compound & symmetry & theory & result \\
\hline
Ru$_2$Nb$_2$O$_5$ & P2$_1$/m, #11 & r2SCAN & magnetization M 0.00 μB/atom \\
Th$_{11}$Os$_{14}$Ta$_4$B$_2$O$_{20}$ & P4/mmm, #123 & r2SCAN & formation energy -2.56 eV/atom \\
La$_2$HfO$_4$ & P3m1, #156 & r²SCAN+rVV10 & formation energy -3.46 eV/atom \\
Bi$_3$SbTe$_6$ & C2/m, #12 & r²SCAN+rVV10 & calculated bandgap 0.74 eV \\